Calculated properties

1. triclinic LuMoO₄ (space group No. 2): hybrid DFT (HSE06) calculated bandgap 2.17 eV
2. triclinic Cu₂GeSTe₃Zn (space group No. 1): DFT (r2SCAN) calculated bandgap 0.17 eV
3. Ag16Cu8RhO4(PO4)7 (space group P1): hybrid DFT (HSE06) calculated bandgap 1.31 eV
4. triclinic Bi₂₄Sb₇Te₄₈V (space group No. 1): hybrid DFT (HSE06) calculated bandgap 0.98 eV
5. triclinic Al₁₆GeO₆₄Si₁₆Sr₇ (space group No. 1): hybrid DFT (HSE06) calculated bandgap 6.20 eV
6. monoclinic Bi₃ScSe₆ (space group No. 11): G0W0 with spin-orbit coupling calculated bandgap 0.68 eV
7. monoclinic Ag₂₄NbS₃₂Sb₇ (space group No. 8): r²SCANh calculated bandgap 1.42 eV
8. triclinic Au₃I₆MnO₁₈ (space group No. 2): hybrid DFT (HSE06) calculated bandgap 1.38 eV